Simulation summary

compound; system; functional; remark; ITS change from bulk (same loading direction, primitive cell) [%]
the (10-13)[1-210] symmetric tilt grain boundary in hcp Ru; pulled along its normal at 0 K with the lateral lattice held, 44-site bicrystal 2.7 Å across at its narrowest with boundaries 13 Å apart; r2SCAN meta-GGA; "not checked against measurements; too small to tell from the scatter between runs"; -8.2